CdSbP (C2), self-trapped electron; r2SCAN+rVV10 (remark: no self-trapped carrier was found); trapping energy 0.00 eV
Bi2O2(SO4) (C2/c), self-trapped electron; r²SCAN; trapping energy 0.14 eV; level below conduction band 1.44 eV; distortion energy 1.30 eV
C13H11ClCuN3 (Cmc21, orthorhombic), self-trapped hole; r2SCAN+rVV10; trapping energy 0.19 eV; level above valence band 0.53 eV; distortion energy 0.34 eV
Ag2P3 (C2/m), self-trapped electron; r²SCAN (remark: no self-trapped carrier was found); trapping energy 0.00 eV
bismuth selenide (Bi2Se3) (C2/m, monoclinic), self-trapped electron; r2SCAN+rVV10 (remark: no self-trapped carrier was found); trapping energy 0.00 eV
Mg2VN3 (Cmc21), self-trapped electron; r²SCAN; trapping energy 0.04 eV; level below conduction band 0.47 eV; distortion energy 0.43 eV
aluminum bismuth antimonide (Al2BiSb) (I-42d, tetragonal), self-trapped electron; r2SCAN+rVV10 (remark: no self-trapped carrier was found); trapping energy 0.00 eV
Ga3AlSb4 (P-43m), self-trapped electron; r2SCAN+rVV10 (remark: no self-trapped carrier was found); trapping energy 0.00 eV
zinc-blende GaAs, self-trapped hole; r²SCAN (remark: no self-trapped carrier was found); trapping energy 0.00 eV
strontium lanthanum indium oxide (SrLaInO4) (Pca21, orthorhombic), self-trapped electron; r²SCAN (remark: no self-trapped carrier was found); trapping energy 0.00 eV
Ba3Sc(CO3)F7 (Cmcm), self-trapped hole; r²SCAN; trapping energy 1.40 eV; level above valence band 3.29 eV; distortion energy 1.89 eV
cubic Mg3P2, self-trapped electron; r²SCAN (remark: no self-trapped carrier was found); trapping energy 0.00 eV
AlGeP (P3m1, trigonal), self-trapped electron; r²SCAN (remark: no self-trapped carrier was found); trapping energy 0.00 eV
Li4CaB10O16(OH)4 (Pnc2, orthorhombic), self-trapped hole; r²SCAN; trapping energy 1.27 eV; level above valence band 2.90 eV; distortion energy 1.63 eV; hopping barrier 0.62 eV
TlPt2Se3 (P-3m1), self-trapped hole; r²SCAN (remark: no self-trapped carrier was found); trapping energy 0.00 eV
barium hafnium oxide (Ba4Hf3O10) (I4/mmm, tetragonal), self-trapped hole; r²SCAN; trapping energy 0.47 eV; level above valence band 1.45 eV; distortion energy 0.98 eV; hopping barrier 0.07 eV
RuSbS (P21/c, monoclinic), self-trapped hole; r²SCAN (remark: no self-trapped carrier was found); trapping energy 0.00 eV
BeP2 (C2/c), self-trapped electron; r²SCAN (remark: no self-trapped carrier was found); trapping energy 0.00 eV
Zn2As2O7 (C2/c, monoclinic), self-trapped hole; r²SCAN; trapping energy 0.50 eV; level above valence band 2.01 eV; distortion energy 1.51 eV
perovskite CaSnO3, self-trapped hole; r²SCAN; trapping energy 0.58 eV; level above valence band 1.68 eV; distortion energy 1.10 eV; hopping barrier 0.07 eV
magnesium zirconium oxide (Mg6ZrO8) (Fm-3m, cubic), self-trapped electron; r²SCAN (remark: The perfect crystal gains by a distortion that a defect or a carrier set off in another calculation, so it is probably unstable at 0 K, and these numbers are for the undistorted form); trapping energy 0.56 eV; level below conduction band 1.79 eV; distortion energy 1.23 eV
MgMoTeO6 (P21212, orthorhombic), self-trapped electron; r2SCAN+rVV10; trapping energy 0.62 eV; level below conduction band 1.65 eV; distortion energy 1.03 eV; hopping barrier 0.32 eV
magnesium zinc oxide (MgZnO2) (R-3m, rhombohedral), self-trapped electron; r²SCAN (remark: no self-trapped carrier was found); trapping energy 0.00 eV
yttrium gold antimonide (Y3Au3Sb4) (I-43d, cubic), self-trapped hole; r²SCAN (remark: no self-trapped carrier was found); trapping energy 0.00 eV